DFT results

crystal  system  theory  remark  result
amorphous TiO2 with 4.1 OH per nm²  reaction C5H13O3Si* + H* → C5H14O3Si at a full inhibitor layer of trimethoxy(propyl)silane (bound by Si(nPr)(OMe)3 + H* → SiC5H13O2* + CH4O; 2.0 per nm²), 1.46 nm² cell  transition-state theory on optB88-vdW//r²SCAN+rVV10  r2SCAN+rVV10 missed its lab check on layers' densities and losses; one patch of a glass that a learned potential made; with estimated vibrations  forward Arrhenius activation energy at 250 °C 0.69 eV; log10 k_fwd (k_fwd in s⁻¹) at 250 °C 6.6; Arrhenius activation energy for desorption of the gaseous product at 250 °C 1.92 eV; log10 k in s⁻¹ for the product desorption step at 250 °C 1.7
amorphous Al2O3 with 7.2 OH per 100 Å² of surface  reaction C3H7Cl2OSi* + H* → C3H8Cl2OSi at a full inhibitor layer of trichloro(propyl)silane (bound by Si(nPr)Cl3 + H* → SiC3H7Cl2* + HCl; 2.7 per nm²), cell footprint 1.11 nm²  transition-state theory on optB88-vdW//r²SCAN+rVV10  r2SCAN+rVV10 missed its lab check on layers' densities and losses; one patch of a glass that a learned potential made; the slab has a lower form  forward Arrhenius activation energy at 250 °C 0.58 eV; log10 k_fwd (k_fwd in s⁻¹) at 250 °C 6.9; log10(k_rev/s⁻¹) at 250 °C 12.7; Arrhenius activation energy for desorption of the gaseous product at 250 °C 1.12 eV; log10 k in s⁻¹ for the product desorption step at 250 °C 7.7
amorphous HfO2 with 6.7 OH per nm²  reaction C3H9OSi* + H* → C3H10OSi at a full inhibitor layer of (diethylamino)trimethylsilane (bound by SiMe3(NEt2) + H* → SiC3H9* + C4H11N; 2.5 per nm²), 1.19 nm² cell  transition-state theory on ωB97M-V//r²SCAN+rVV10  r2SCAN+rVV10 missed its lab check on layers' densities and losses; one patch of a glass that a learned potential made  forward Arrhenius activation energy at 250 °C 1.22 eV; log10 k_fwd (k_fwd in s⁻¹) at 250 °C 1.9; log10(k_rev/s⁻¹) at 250 °C 11.3; Arrhenius activation energy for desorption of the gaseous product at 250 °C 0.85 eV; log10 k in s⁻¹ for the product desorption step at 250 °C 9.8
bare Mo(110)  reaction C4H10O3P* → C4H10O2P* + O* at a full inhibitor layer of butylphosphonic acid (bound by BuPO3H2 → PC4H10O3* + ½ H2; 5.9 per nm²), 1.54 nm² cell  transition-state theory on optB88-vdW//r²SCAN+rVV10  r2SCAN+rVV10 missed its lab check on layers' densities and losses; a structure isn't fully relaxed; other bonds change too  forward Arrhenius activation energy at 250 °C 1.44 eV; log10 k_fwd (k_fwd in s⁻¹) at 250 °C -0.4; log10(forward TOF / s⁻¹) at 250 °C, without the back reaction -0.4
bare C54 TiSi2(001) surface  reaction C4H10O3P* → C4H10O2P* + O* at a full inhibitor layer of butylphosphonic acid (bound by BuPO3H2 → PC4H10O3* + H*; 3.8 per nm²), cell footprint 1.57 nm²  transition-state theory on rev-vdW-DF2//r²SCAN+rVV10  r2SCAN+rVV10 missed its lab check on layers' densities and losses; a higher saddle may lie on the way; the slab has a lower form  forward Arrhenius activation energy at 250 °C 1.46 eV; log10 k_fwd (k_fwd in s⁻¹) at 250 °C -0.8; log10(forward TOF / s⁻¹) at 250 °C, without the back reaction -0.8
monoclinic ZrO2(-111), hydroxylated (4.5 bridging OH per nm²)  reaction C2H5O* → C2H4 + O* + H* at a full inhibitor layer of ethanol (bound by EtOH + OH* → C2H5O* + H2O; 4.5 per nm²), cell footprint 1.33 nm²  transition-state theory on rev-vdW-DF2//r²SCAN+rVV10  r2SCAN+rVV10 missed its lab check on layers' densities and losses  forward Arrhenius activation energy at 250 °C 1.64 eV; log10 k_fwd (k_fwd in s⁻¹) at 250 °C -3.0; log10(k_rev/s⁻¹) at 250 °C 5.0
amorphous Si3N4 with 4.3 NH2 and 4.3 NH per nm²  reaction C2H2N3* + H* → triazole at a full inhibitor layer of 1,2,4-triazole (bound by triazole + NH2* → C2H2N3* + NH3; 3.4 per nm²), 1.16 nm² cell  transition-state theory on r²SCAN+rVV10  this method missed its lab check on layers' densities and losses; a higher saddle may lie on the way; its edge-sharing tetrahedra may be unusually reactive; one patch of a glass that a learned potential made; the slab has a lower form  forward Arrhenius activation energy at 250 °C 1.67 eV; log10 of the forward-reaction A-factor (in 1/s) at 250 °C 12.5; log10 k_fwd (k_fwd in s⁻¹) at 250 °C -3.6
amorphous Si2N2O with surface coverages of 1.7 nm⁻² for NH2, 3.4 nm⁻² for OH and 3.4 nm⁻² for NH  reaction C3H9OSi* + H* → C3H10OSi at a full inhibitor layer of (dimethylamino)trimethylsilane (bound by SiMe3(NMe2) + H* → SiC3H9* + C2H7N; 2.5 per nm²), cell footprint 1.18 nm²  transition-state theory on r²SCAN+rVV10  this method missed its lab check on layers' densities and losses; an upper limit; from a constrained structure, not a true saddle; its edge-sharing tetrahedra may be unusually reactive; one patch of a glass that a learned potential made; the slab has a lower form; with estimated vibrations  forward Arrhenius activation energy at 250 °C 3.74 eV; log10 of the forward-reaction A-factor (in 1/s) at 250 °C 13.5; log10 k_fwd (k_fwd in s⁻¹) at 250 °C -22.6